We ran DFT (r2SCAN) on the 121Sb Mössbauer resonance in SrPt2Sb2 [C2/m, no. 12] and found that its antimony isomer shift referenced to InSb is 0.33 mm/s, its electric quadrupole interaction parameter eQV_zz for antimony is -7.67 mm/s, its Sb-site Vzz is 17.5 ×10²¹ V/m² and its EFG asymmetry (Sb) is 0.21.
We ran r²SCAN+rVV10 on the 121Sb Mössbauer spectrum of Sc6Bi3Sb2Te [C2/m] and found that its antimony isomer shift referenced to InSb is 1.46 mm/s, its electric quadrupole interaction parameter eQV_zz for antimony is 0.20 mm/s, its Sb-site Vzz is -0.47 ×10²¹ V/m² and its EFG asymmetry (Sb) is 0.29.
We ran r²SCAN+rVV10 on the 121Sb Mössbauer spectrum of NaSbBr2Cl4 [P42/m] and found that its antimony isomer shift referenced to InSb is 3.98 mm/s, its electric quadrupole interaction parameter eQV_zz for antimony is 1.51 mm/s, its Sb-site Vzz is -3.45 ×10²¹ V/m² and its EFG asymmetry (Sb) is 0.00.
When the 121Sb Mössbauer resonance in HfTiSbAs [P6_3mc, no. 186] is calculated with DFT (r2SCAN), the antimony isomer shift referenced to InSb is 1.39 mm/s, the electric quadrupole interaction parameter eQV_zz for antimony is 1.84 mm/s, the Sb-site Vzz is -4.19 ×10²¹ V/m² and the EFG asymmetry (Sb) is 0.00.
We ran DFT (r2SCAN) on the 121Sb Mössbauer resonance in MgAg7Zn2Sb2 [Cmmm, no. 65] and found that its antimony isomer shift referenced to InSb is -0.89 mm/s, its electric quadrupole interaction parameter eQV_zz for antimony is 1.79 mm/s, its Sb-site Vzz is -4.08 ×10²¹ V/m² and its EFG asymmetry (Sb) is 0.28.
We ran DFT (r2SCAN) on the 121Sb Mössbauer resonance in Ta2BSb [P6_3/mmc, no. 194] and found that its antimony isomer shift referenced to InSb is 1.27 mm/s, its electric quadrupole interaction parameter eQV_zz for antimony is 4.78 mm/s, its Sb-site Vzz is -10.9 ×10²¹ V/m² and its EFG asymmetry (Sb) is 0.00.
We ran r²SCAN+rVV10 on the 121Sb Mössbauer resonance in Ca4Bi2Sb [I-42d, no. 122] and found that its antimony isomer shift referenced to InSb is 1.10 mm/s, its electric quadrupole interaction parameter eQV_zz for antimony is -2.14 mm/s, its Sb-site Vzz is 4.88 ×10²¹ V/m² and its EFG asymmetry (Sb) is 0.00.
We ran r²SCAN+rVV10 on the 121Sb Mössbauer resonance in InSbTe3 [R3m, no. 160] and found that its antimony isomer shift referenced to InSb is -5.91 mm/s, its electric quadrupole interaction parameter eQV_zz for antimony is -0.16 mm/s, its Sb-site Vzz is 0.37 ×10²¹ V/m² and its EFG asymmetry (Sb) is 0.00.
We ran DFT (r2SCAN) on the 121Sb Mössbauer spectrum of LaCo4Sb12 [Im-3] and found that its antimony isomer shift referenced to InSb is -0.94 mm/s, its electric quadrupole interaction parameter eQV_zz for antimony is 6.08 mm/s, its Sb-site Vzz is -13.9 ×10²¹ V/m² and its EFG asymmetry (Sb) is 0.55.
When the 121Sb Mössbauer resonance in Cs3Sb2Br6Cl3 [P-3m1, no. 164] is calculated with r²SCAN+rVV10, the antimony isomer shift referenced to InSb is -9.06 mm/s, the electric quadrupole interaction parameter eQV_zz for antimony is 1.95 mm/s, the Sb-site Vzz is -4.46 ×10²¹ V/m² and the EFG asymmetry (Sb) is 0.00.
When the 121Sb Mössbauer spectrum of TlAgSbTe3 [P21/m] is calculated with r²SCAN+rVV10, the antimony isomer shift referenced to InSb is -4.69 mm/s, the electric quadrupole interaction parameter eQV_zz for antimony is -0.79 mm/s, the Sb-site Vzz is 1.80 ×10²¹ V/m² and the EFG asymmetry (Sb) is 0.54.
We ran DFT (r2SCAN) on the 121Sb Mössbauer resonance in Nb6SbTe [Pm-3, no. 200] and found that its antimony isomer shift referenced to InSb is 3.40 mm/s and its electric quadrupole interaction parameter eQV_zz for antimony is 0.00 mm/s.
When the 121Sb Mössbauer resonance in Y6SbTe3Se2 [C2/m, no. 12] is calculated with r²SCAN+rVV10, the antimony isomer shift referenced to InSb is 1.76 mm/s and the electric quadrupole interaction parameter eQV_zz for antimony is -0.12 mm/s.
When the 121Sb Mössbauer spectrum of Ca2CmSbO6 [Pc] is calculated with DFT (r2SCAN), the antimony isomer shift referenced to InSb is 8.19 mm/s, the electric quadrupole interaction parameter eQV_zz for antimony is 1.25 mm/s, the Sb-site Vzz is -2.85 ×10²¹ V/m² and the EFG asymmetry (Sb) is 0.55.
We ran r²SCAN+rVV10 on the 121Sb Mössbauer resonance in La3SbP [Pnma, no. 62] and found that its antimony isomer shift referenced to InSb is 1.38 mm/s, its electric quadrupole interaction parameter eQV_zz for antimony is 2.54 mm/s, its Sb-site Vzz is -5.80 ×10²¹ V/m² and its EFG asymmetry (Sb) is 0.39.
We ran DFT (r2SCAN) on the 121Sb Mössbauer spectrum of Hf2Rh5Sb [Pbam] and found that its antimony isomer shift referenced to InSb is 3.34 mm/s, its electric quadrupole interaction parameter eQV_zz for antimony is -4.86 mm/s, its Sb-site Vzz is 11.1 ×10²¹ V/m² and its EFG asymmetry (Sb) is 0.37.
We ran r²SCAN+rVV10 on the 121Sb Mössbauer resonance in Sr3CaSb2 [Immm, no. 71] and found that its antimony isomer shift referenced to InSb is 1.50 mm/s, its electric quadrupole interaction parameter eQV_zz for antimony is -1.55 mm/s, its Sb-site Vzz is 3.53 ×10²¹ V/m² and its EFG asymmetry (Sb) is 0.53.
We ran DFT (r2SCAN) on the 121Sb Mössbauer resonance in Ti5Ge2Sb [I4/mcm, no. 140] and found that its antimony isomer shift referenced to InSb is 2.45 mm/s, its electric quadrupole interaction parameter eQV_zz for antimony is -2.79 mm/s, its Sb-site Vzz is 6.37 ×10²¹ V/m² and its EFG asymmetry (Sb) is 0.00.
When the 121Sb Mössbauer resonance in Hf4ZnC2Sb [P-6m2, no. 187] is calculated with DFT (r2SCAN), the antimony isomer shift referenced to InSb is 0.23 mm/s, the electric quadrupole interaction parameter eQV_zz for antimony is 9.62 mm/s, the Sb-site Vzz is -21.9 ×10²¹ V/m² and the EFG asymmetry (Sb) is 0.00.
When the 121Sb Mössbauer resonance in Ca4Sb2S [I4/mmm, no. 139] is calculated with r²SCAN+rVV10, the antimony isomer shift referenced to InSb is 1.42 mm/s, the electric quadrupole interaction parameter eQV_zz for antimony is 5.08 mm/s, the Sb-site Vzz is -11.6 ×10²¹ V/m² and the EFG asymmetry (Sb) is 0.00.
We ran DFT (r2SCAN) on the 121Sb Mössbauer resonance in LaNiSb [P6_3mc, no. 186] and found that its antimony isomer shift referenced to InSb is 2.17 mm/s, its electric quadrupole interaction parameter eQV_zz for antimony is 1.95 mm/s, its Sb-site Vzz is -4.44 ×10²¹ V/m² and its EFG asymmetry (Sb) is 0.00.
When the 121Sb Mössbauer resonance in Ag4SbTe4 [C2/m, no. 12] is calculated with r²SCAN+rVV10, the antimony isomer shift referenced to InSb is -5.39 mm/s, the electric quadrupole interaction parameter eQV_zz for antimony is -1.17 mm/s, the Sb-site Vzz is 2.66 ×10²¹ V/m² and the EFG asymmetry (Sb) is 0.73.
We ran r²SCAN+rVV10 on the 121Sb Mössbauer spectrum of KSr2SbCl8 [P2/m] and found that its antimony isomer shift referenced to InSb is -10.83 mm/s, its electric quadrupole interaction parameter eQV_zz for antimony is -2.65 mm/s, its Sb-site Vzz is 6.04 ×10²¹ V/m² and its EFG asymmetry (Sb) is 0.02.
We ran r²SCAN+rVV10 on the 121Sb Mössbauer resonance in Ba6SbP2Cl3 [C2/m, no. 12] and found that its antimony isomer shift referenced to InSb is 1.15 mm/s, its electric quadrupole interaction parameter eQV_zz for antimony is -2.65 mm/s, its Sb-site Vzz is 6.04 ×10²¹ V/m² and its EFG asymmetry (Sb) is 0.21.
We ran DFT (r2SCAN) on the 121Sb Mössbauer resonance in skutterudite PrFe4Sb12 and found that its antimony isomer shift referenced to InSb is -0.61 mm/s, its electric quadrupole interaction parameter eQV_zz for antimony is 7.70 mm/s, its Sb-site Vzz is -17.6 ×10²¹ V/m² and its EFG asymmetry (Sb) is 0.45.
When the 121Sb Mössbauer resonance in BaPtSb [I4_1md, no. 109] is calculated with r²SCAN+rVV10, the antimony isomer shift referenced to InSb is 1.20 mm/s, the electric quadrupole interaction parameter eQV_zz for antimony is 4.64 mm/s, the Sb-site Vzz is -10.6 ×10²¹ V/m² and the EFG asymmetry (Sb) is 0.28.
When the 121Sb Mössbauer spectrum of Au4Sn2Sb [P21/m] is calculated with DFT (r2SCAN), the antimony isomer shift referenced to InSb is -2.77 mm/s, the electric quadrupole interaction parameter eQV_zz for antimony is -3.97 mm/s, the Sb-site Vzz is 9.05 ×10²¹ V/m² and the EFG asymmetry (Sb) is 0.78.
We ran r²SCAN+rVV10 on the 121Sb Mössbauer spectrum of AuSbCl6 [P-1] and found that its antimony isomer shift referenced to InSb is 2.88 mm/s, its electric quadrupole interaction parameter eQV_zz for antimony is -7.06 mm/s, its Sb-site Vzz is 16.1 ×10²¹ V/m² and its EFG asymmetry (Sb) is 0.04.
When the 121Sb Mössbauer resonance in Ba2Ir4Sn3Sb [P-4m2, no. 115] is calculated with DFT (r2SCAN), the antimony isomer shift referenced to InSb is 1.40 mm/s, the electric quadrupole interaction parameter eQV_zz for antimony is 5.42 mm/s, the Sb-site Vzz is -12.4 ×10²¹ V/m² and the EFG asymmetry (Sb) is 0.00.
We ran r²SCAN+rVV10 on the 121Sb Mössbauer spectrum of CdSb2S4 [C2/m] and found that its antimony isomer shift referenced to InSb is -6.09 mm/s, its electric quadrupole interaction parameter eQV_zz for antimony is 9.43 mm/s, its Sb-site Vzz is -21.5 ×10²¹ V/m² and its EFG asymmetry (Sb) is 0.16.
We ran DFT (r2SCAN) on the 121Sb Mössbauer resonance in ScCo4Sb2 [P4_2/mnm, no. 136] and found that its antimony isomer shift referenced to InSb is 2.73 mm/s, its electric quadrupole interaction parameter eQV_zz for antimony is -3.50 mm/s, its Sb-site Vzz is 7.99 ×10²¹ V/m² and its EFG asymmetry (Sb) is 0.07.
When the 121Sb Mössbauer resonance in PtInSb [P4/nmm, no. 129] is calculated with DFT (r2SCAN), the antimony isomer shift referenced to InSb is -2.12 mm/s, the electric quadrupole interaction parameter eQV_zz for antimony is 2.18 mm/s, the Sb-site Vzz is -4.96 ×10²¹ V/m² and the EFG asymmetry (Sb) is 0.00.